Calculations on the Hf3PtN(1 3 0) surface (Cmcm) with DFT (r2SCAN) yield a workfunction of 3.92 eV.
Calculations on the Sc5S2(3 1 1) surface (C2/c) with r²SCAN+rVV10 yield a workfunction of 3.24 eV.
Calculations on the (31-1) surface of Sc2Mn3Ir (C2/m) with DFT (r2SCAN) yield a workfunction of 3.91 eV.
Calculations on the Mo3Zn2N(2 1 1) surface (P4_132) with r²SCAN+rVV10 yield a workfunction of 4.16 eV.
Calculations on the Ta3Ni7(1 -3 2) surface (P-1) (non-spin-polarized) with DFT (r2SCAN) yield a workfunction of 4.79 eV.
Calculations on the Ta5GaSn2(4 1 1) surface (I4/mcm) with DFT (r2SCAN) yield a workfunction of 4.22 eV.
With r²SCAN+rVV10, we obtain for the Rh3Cu2Sb(10-12) surface (P-3m1) a workfunction of 4.89 eV.
With DFT (r2SCAN), we obtain for the NiRh2(0 1 3) surface (Immm) a workfunction of 5.00 eV.
Calculations on the ZrVW(0 1 1) surface (Imma) with DFT (r2SCAN) yield a workfunction of 2.93 eV.
Calculations on the T′-phase La2CuO4(1 0 1) surface with DFT (r2SCAN) yield a workfunction of 4.97 eV.
Calculations on the Li2Mg2Ag5(2 1 1) surface (P-1) with DFT (r2SCAN) yield a workfunction of 4.02 eV.
Calculations on the Ti3P-type La3Ge(1 1 0) surface (P4_2/n) with DFT (r2SCAN) yield a workfunction of 2.60 eV.
Calculations on the monoclinic Co4Al13(1 0 0) surface (C2/m) (non-spin-polarized) with DFT (r2SCAN) yield a workfunction of 4.23 eV.
With r²SCAN+rVV10, we obtain for the (112) surface of Pr2ZnBi4 (P-4m2) a workfunction of 4.18 eV.
With DFT (r2SCAN), we obtain for the Hf2Cu2Ga3(0 0 1) surface (Cmcm) a workfunction of 4.53 eV.
Calculations on the (11-20) surface of Sr4FeO6 (R-3c) with DFT (r2SCAN) yield a workfunction of 2.45 eV.
With DFT (r2SCAN), we obtain for the (001) surface of BaPdTl (Pbcm) a workfunction of 2.82 eV.
Calculations on the (041) surface of Ca3Zn2Sn3 (Cmcm) with DFT (r2SCAN) yield a workfunction of 2.89 eV.
With r²SCAN+rVV10, we obtain for the (111) surface of Th3Sn2N2 (C2/m) a workfunction of 3.62 eV.
Calculations on the Zr2V2C3(3 1 -1) surface (C2/m) with DFT (r2SCAN) yield a workfunction of 3.84 eV.
With DFT (r2SCAN), we obtain for the Ni3ZnB2(2 0 1) surface (C2/m) (non-spin-polarized) a workfunction of 4.90 eV.
With DFT (LDA), we obtain for the Ba3Ge5(2 2 1) surface (Cmcm) a workfunction of 2.64 eV.
With DFT (r2SCAN), we obtain for the CaAg5In(1 1 2) surface (I-4m2) a workfunction of 3.81 eV.
With DFT (r2SCAN), we obtain for the La2GdO3(10-11) surface (P-3m1) a workfunction of 2.51 eV.